Simulation summary

1. bare TiN(100) vs. amorphous Al₂O₃ (7.2 OH nm⁻²), initial uptake of bis(cyclopentadienyl)dihydridomolybdenum after the inhibitor acetic acid (100 Pa; a full layer wherever it stays), precursor pressure at the surface 10 Pa: transition-state theory on rev-vdW-DF2//r²SCAN+rVV10 (no better than guessing on published processes) (remark: this method missed its lab check on sticking probabilities; first steps on ideal surfaces, not a film's selectivity; one patch of a glass that a learned potential made; the limits are for a further step that takes 1 s or no time; the slab has a lower form; this approach missed its lab check on selectivity; uptake on Al2O3 is rough; uptake on TiN(100) is rough) lower limit of the base-10 logarithm of the rate of uptake on TiN(100) relative to that on Al₂O₃ at 250 °C -2.3, lower limit of the base-10 logarithm of the rate of uptake on TiN(100) relative to that on Al₂O₃ at 350 °C -4.1, upper bound of the log10 uptake-rate ratio of TiN(100) to Al₂O₃ at 250 °C -0.2, upper bound of the log10 uptake-rate ratio of TiN(100) to Al₂O₃ at 350 °C 0.9